r2SCAN gives the tetragonal BaAu$_2$SnSe$_4$ (100) surface (space group P422, no. 89) a surface energy of 0.23 J/m².